First-principles data

o-MgB12C2 was studied in GW (G0W0 from r2SCAN), where its computed min. direct gap equals 3.32 eV, its Z_VBM equals 0.81 and its Z_CBM equals 0.82.